Computed values

According to r2SCAN+rVV10, charge-compensated Lu-doped tetragonal HfO₂ (P42/nmc) with Lu on 6.25% of cation sites and vacancies on 1.56% of O sites (film constrained in plane to the (111) net of the polar phase, biaxially strained by -2%, own lowest-energy orientation, alloy modeled by one Hf₃₀Lu₂O₆₃ SQS) (remark: not checked against measurements; the tetragonal cell is distorted, and is tetragonal only on average) has a shortest lattice parameter of the pseudocubic cell of 5.062 angstrom, an intermediate pseudocubic lattice parameter of 5.075 angstrom and a longest cell edge in the pseudocubic setting of 5.196 angstrom.
According to r2SCAN+rVV10, lanthanum-doped ZrO₂, antipolar orthorhombic phase (Pbca), 6.25% of cation sites doped, 1.56% of oxygen sites vacant as compensation (film constrained in plane to the (111) net of the polar phase, biaxially strained by 0%, own lowest-energy orientation, alloy modeled by one Zr₃₀La₂O₆₃ SQS) (remark: not checked against measurements) has a shortest lattice parameter of the pseudocubic cell of 5.064 angstrom, an intermediate pseudocubic lattice parameter of 5.123 angstrom and a longest cell edge in the pseudocubic setting of 5.291 angstrom.
At the r2SCAN+rVV10 level, antipolar orthorhombic (Pbca) ZrO2 with Al on 3.12% of the cation sites and H on 1.56% of the anion sites (stress-free, one quasi-random Zr31AlO63H cell) (remark: not checked against measurements) shows a shortest lattice parameter of the pseudocubic cell of 5.023 angstrom, an intermediate pseudocubic lattice parameter of 5.066 angstrom and a longest cell edge in the pseudocubic setting of 5.243 angstrom.
According to PBEsol, Sn-doped m-ZrO₂ (P21/c), 6.25 cat% Sn (film constrained in plane to the (001) net of the polar phase, biaxially strained by -2%, own lowest-energy orientation, alloy modeled by one Zr₃₀Sn₂O₆₄ SQS) (remark: not checked against measurements) has a shortest lattice parameter of the pseudocubic cell of 4.947 angstrom, an intermediate pseudocubic lattice parameter of 5.158 angstrom and a longest cell edge in the pseudocubic setting of 5.374 angstrom.
According to PBEsol, antipolar orthorhombic (Pbca) Hf0.75Zr0.25O2 with Sc on 12.5% of the cation sites and compensating vacancies on 3.12% of the O sites (stress-free, one quasi-random Hf21Zr7Sc4O62 cell) (remark: not checked against measurements) has a shortest lattice parameter of the pseudocubic cell of 5.009 angstrom, an intermediate pseudocubic lattice parameter of 5.080 angstrom and a longest cell edge in the pseudocubic setting of 5.190 angstrom.
According to r2SCAN+rVV10, the polar Pca2₁ phase of HfO₂ with 6.25 cat.% Nd and compensating vacancies on 1.56% of O sites (film constrained in plane to the (111) net of the polar phase, biaxially strained by 0%, own lowest-energy orientation, alloy modeled by one Hf₃₀Nd₂O₆₃ SQS) (remark: not checked against measurements) has a shortest lattice parameter of the pseudocubic cell of 5.043 angstrom, an intermediate pseudocubic lattice parameter of 5.088 angstrom and a longest cell edge in the pseudocubic setting of 5.254 angstrom.
At the LDA level, the polar Pca2₁ phase of ZrO₂ with 6.25 cat.% Ga and compensating vacancies on 1.56% of O sites (film constrained in plane to the (111) net of the polar phase, biaxially strained by +2%, own lowest-energy orientation, alloy modeled by one Zr₃₀Ga₂O₆₃ SQS) (remark: not checked against measurements) shows a shortest lattice parameter of the pseudocubic cell of 5.038 angstrom, an intermediate pseudocubic lattice parameter of 5.049 angstrom and a longest cell edge in the pseudocubic setting of 5.243 angstrom.
At the PBEsol level, (Mg, Mo):ZrO₂, antipolar orthorhombic Pbca, Mg/(all cations) = 6.25%, Mo/(all cations) = 6.25% (σ = 0, single SQS configuration, Zr₂₈Mg₂Mo₂O₆₄) (remark: not checked against measurements) shows a shortest lattice parameter of the pseudocubic cell of 5.001 angstrom, an intermediate pseudocubic lattice parameter of 5.060 angstrom and a longest cell edge in the pseudocubic setting of 5.225 angstrom.
At the PBEsol level, magnesium-doped Hf₀.₅Zr₀.₅O₂, antipolar orthorhombic phase (Pbca), 6.25% of cation sites doped, 3.12% of oxygen sites vacant as compensation (film constrained in plane to the (001) net of the polar phase, biaxially strained by +2%, own lowest-energy orientation, alloy modeled by one Hf₁₅Zr₁₅Mg₂O₆₂ SQS) (remark: not checked against measurements) shows a shortest lattice parameter of the pseudocubic cell of 4.937 angstrom, an intermediate pseudocubic lattice parameter of 5.141 angstrom and a longest cell edge in the pseudocubic setting of 5.318 angstrom.
At the r2SCAN+rVV10 level, antipolar orthorhombic (Pbca) HfO2 with La on 6.25% of the cation sites and compensating vacancies on 1.56% of the O sites (clamped to the polar phase's (111) plane at -1% biaxial strain, in its own lowest orientation, one quasi-random Hf30La2O63 cell) (remark: not checked against measurements) shows a shortest lattice parameter of the pseudocubic cell of 5.001 angstrom, an intermediate pseudocubic lattice parameter of 5.068 angstrom and a longest cell edge in the pseudocubic setting of 5.235 angstrom.
At the PBEsol level, polar orthorhombic ZrO₂ (space group Pca2_1) with 6.25% of the cations replaced by La and 6.25% by Ta (film constrained in plane to the (001) net of the polar phase, biaxially strained by +2%, own lowest-energy orientation, alloy modeled by one Zr₂₈La₂Ta₂O₆₄ SQS) (remark: not checked against measurements) shows a shortest lattice parameter of the pseudocubic cell of 5.021 angstrom, an intermediate pseudocubic lattice parameter of 5.188 angstrom and a longest cell edge in the pseudocubic setting of 5.382 angstrom.
At the r2SCAN+rVV10 level, polar orthorhombic (Pca21) HfO2 with Sn on 6.25% of the cation sites (clamped to the polar phase's (001) plane at -2% biaxial strain, in its own lowest orientation, one quasi-random Hf30Sn2O64 cell) (remark: not checked against measurements) shows a shortest lattice parameter of the pseudocubic cell of 4.915 angstrom, an intermediate pseudocubic lattice parameter of 5.130 angstrom and a longest cell edge in the pseudocubic setting of 5.253 angstrom.
At the r2SCAN+rVV10 level, Mg-substituted Pbca HfO₂ (3.12% of cation sites) carrying both compensating (1.56%) and uncompensated (1.56%) vacancies on the O sublattice (σ = 0, single SQS configuration, Hf₃₁MgO₆₂) (remark: not checked against measurements) shows a shortest lattice parameter of the pseudocubic cell of 4.987 angstrom, an intermediate pseudocubic lattice parameter of 5.050 angstrom and a longest cell edge in the pseudocubic setting of 5.207 angstrom.
At the r2SCAN+rVV10 level, O-deficient orthorhombic Pca2_1 Hf₀.₅Zr₀.₅O₂ with uncompensated vacancies on 3.12% of the O sites (film constrained in plane to the (111) net of the polar phase, biaxially strained by +2%, own lowest-energy orientation, alloy modeled by one Hf₁₆Zr₁₆O₆₂ SQS) (remark: not checked against measurements) shows a shortest lattice parameter of the pseudocubic cell of 5.077 angstrom, an intermediate pseudocubic lattice parameter of 5.086 angstrom and a longest cell edge in the pseudocubic setting of 5.296 angstrom.
According to PBEsol, P21/c Hf₀.₇₅Zr₀.₂₅O₂ with 6.25% of the cations replaced by Al, charge-balanced by O vacancies at 1.56% site concentration (σ = 0, single SQS configuration, Hf₂₃Zr₇Al₂O₆₃) (remark: not checked against measurements) has a shortest lattice parameter of the pseudocubic cell of 5.102 angstrom, an intermediate pseudocubic lattice parameter of 5.145 angstrom and a longest cell edge in the pseudocubic setting of 5.277 angstrom.
According to r²SCAN, the tetragonal (P42/nmc) phase of ZrO₂ with cation-site Al on 6.25% of cation sites and anion-site H on 3.12% of anion sites (σ = 0, single SQS configuration, Zr₃₀Al₂O₆₂H₂) (remark: not checked against measurements) has a shortest lattice parameter of the pseudocubic cell of 5.073 angstrom, an intermediate pseudocubic lattice parameter of 5.074 angstrom and a longest cell edge in the pseudocubic setting of 5.231 angstrom.
According to HSE06, HfO₂ in the tetragonal P42/nmc phase with 1.56% anion-site C substitution and compensating vacancies on 1.56% of the O sites (no applied stress or strain, modeled with a Hf₃₂CO₆₂ cell) (remark: not checked against measurements; the tetragonal cell is distorted, and is tetragonal only on average) has a shortest lattice parameter of the pseudocubic cell of 5.082 angstrom, an intermediate pseudocubic lattice parameter of 5.084 angstrom and a longest cell edge in the pseudocubic setting of 5.183 angstrom.
According to r2SCAN+rVV10, monoclinic ZrO₂, space group P21/c, with La on 9.38% and V on 9.38% of cation sites (σ = 0, single SQS configuration, Zr₂₆La₃V₃O₆₄) (remark: not checked against measurements) has a shortest lattice parameter of the pseudocubic cell of 5.154 angstrom, an intermediate pseudocubic lattice parameter of 5.209 angstrom and a longest cell edge in the pseudocubic setting of 5.395 angstrom.
At the PBEsol level, polar orthorhombic (Pca21) Hf0.5Zr0.5O2 with Ba on 3.12% of the cation sites and compensating vacancies on 1.56% of the O sites (clamped to the polar phase's (001) plane at -3% biaxial strain, in its own lowest orientation, one quasi-random Zr16Hf15BaO63 cell) (remark: not checked against measurements) shows a shortest lattice parameter of the pseudocubic cell of 4.886 angstrom, an intermediate pseudocubic lattice parameter of 5.104 angstrom and a longest cell edge in the pseudocubic setting of 5.318 angstrom.
At the LDA level, the polar Pca2₁ phase of ZrO₂ with 12.5 cat.% Sc and compensating vacancies on 3.12% of O sites (film constrained in plane to the (111) net of the polar phase, biaxially strained by 0%, own lowest-energy orientation, alloy modeled by one Zr₂₈Sc₄O₆₂ SQS) (remark: not checked against measurements; the best-oriented polar phase is strongly distorted) shows a shortest lattice parameter of the pseudocubic cell of 5.025 angstrom, an intermediate pseudocubic lattice parameter of 5.051 angstrom and a longest cell edge in the pseudocubic setting of 5.155 angstrom.
At the r²SCAN level, centrosymmetric orthorhombic (Pbcn) Hf₀.₅Zr₀.₅O₂ with Y dopants on 6.25% and Ta dopants on 6.25% of the metal sites (film constrained in plane to the (001) net of the polar phase, biaxially strained by 0%, own lowest-energy orientation, alloy modeled by one Hf₁₄Zr₁₄Y₂Ta₂O₆₄ SQS) (remark: not checked against measurements) shows a shortest lattice parameter of the pseudocubic cell of 5.061 angstrom, an intermediate pseudocubic lattice parameter of 5.273 angstrom and a longest cell edge in the pseudocubic setting of 5.650 angstrom.
According to r²SCAN, polar orthorhombic (Pca21) ZrO₂ (film constrained in plane to the (011) net of the polar phase, biaxially strained by -3%, in its own energetically favored orientation) (remark: not checked against measurements) has a shortest lattice parameter of the pseudocubic cell of 5.085 angstrom, an intermediate pseudocubic lattice parameter of 5.086 angstrom and a longest cell edge in the pseudocubic setting of 5.127 angstrom.
According to r2SCAN+rVV10, monoclinic ZrO₂, space group P21/c, with Ge on 6.25% and Sn on 6.25% of cation sites (σ = 0, single SQS configuration, Zr₂₈Ge₂Sn₂O₆₄) (remark: not checked against measurements) has a shortest lattice parameter of the pseudocubic cell of 5.122 angstrom, an intermediate pseudocubic lattice parameter of 5.133 angstrom and a longest cell edge in the pseudocubic setting of 5.369 angstrom.
According to r2SCAN+rVV10, (La, H)-codoped ZrO₂ in the antipolar Pbca structure (3.12% cation and 1.56% anion substitution, respectively) (σ = 0, single SQS configuration, Zr₃₁LaO₆₃H) (remark: not checked against measurements) has a shortest lattice parameter of the pseudocubic cell of 5.050 angstrom, an intermediate pseudocubic lattice parameter of 5.102 angstrom and a longest cell edge in the pseudocubic setting of 5.270 angstrom.